Simulation summary

DFT-r2SCAN gives a Ga atom (neighbours O at 1.87, 1.89, 1.93, 1.99 and 2.01 Å; nearest metal Zn at 2.80 Å; 3.84 Å from the defect) at an O vacancy holding one H (charge 0; as H on metal; the missing O was bonded to 2 Ga and 1 Zn; nearest metals Ga at 1.7 Å, Zn at 2.0 Å, Ga at 2.3 Å, Zn at 3.2 Å and Ga at 3.3 Å) in amorphous In-Ga-Zn-O (In:Ga:Zn = 1:3:6) (remark: not checked against measurements; a learned potential made the glass; this method's Ga and In couplings were 30 to 70% too small in two measured radicals; the isotropic part lacks core polarization; this form is never the stable one in HSE06) an isotropic hyperfine parameter for ⁶⁹Ga of 72.2 MHz, a ⁶⁹Ga hyperfine tensor eigenvalue closest to zero of 68.6 MHz, a gallium-69 principal hyperfine parameter A of intermediate magnitude of 69.1 MHz and a largest-magnitude principal value of the ⁶⁹Ga hyperfine tensor of 78.8 MHz. DFT-PBEsol gives Zr-doped wurtzite AlN with Zr on 6.25% of cation sites and charge-compensating vacancies on 2.08% of cation sites ((0001) film, +2% biaxial strain, Al₄₄Zr₃N₄₈ SQS cell, homogeneous polarization switching via the h-BN-like structure) (remark: the same calculation in r2SCAN+rVV10 missed its lab check; real films switch at far lower fields) a theoretical intrinsic coercivity from the steepest slope of the polarization-reversal path, forward of 18.8 MV/cm and a backward intrinsic coercive field (maximum-slope estimate from the switching path) of 18.8 MV/cm. transition-state theory on HSE06-D3(BJ)//r2SCAN+rVV10 with a ωB97M-V cluster correction predicts that the etch step (*Ge)2Ge(OH)2 + H2O(g) → (*Ge)Ge(OH)3 + *GeH (H2O breaking the Ge-Ge back bond; once the site has reacted with 1 H2O) on Ge(111) with a monolayer of H (one on each outermost Ge atom) (simulation cell of 1.25 nm²) (remark: r2SCAN+rVV10 missed its lab check on barriers) has a log₁₀[r(1 Torr, 25 °C)/s⁻¹] for reaction from the gas phase (r per free site) of -18.1, a log₁₀[r(1 Torr, 250 °C)/s⁻¹] for reaction from the gas phase (r per free site) of -9.5, a log₁₀[r(1 Torr, 600 °C)/s⁻¹] for reaction from the gas phase (r per free site) of -4.7, a log10 of the rate constant in s⁻¹ for reaction from the adsorbed state at 25 °C of -14.0, a log10 of the rate constant in s⁻¹ for reaction from the adsorbed state at 250 °C of -2.7 and a log10 of the rate constant in s⁻¹ for reaction from the adsorbed state at 600 °C of 3.4. r2SCAN+rVV10//rev-vdW-DF2 predicts that the reaction NiCp(NO)* → Ni(NO)* + (Cp)* on Ni-terminated δ-Ni2Si(100) (axes b < a < c) precovered with 7.6 H per nm² (in-plane cell area 1.05 nm²) (remark: the same calculation in rev-vdW-DF2 missed its lab check on clean surfaces' barriers; the barrier may be too high, as the path starts above the reactants' lowest state; the layer rearranges into a higher form than its reference, and a lower one may exist; the clean surface was searched harder than the layer) has a ΔE_TS relative to the clean surface (gas-phase reference for both) of 0.88 eV.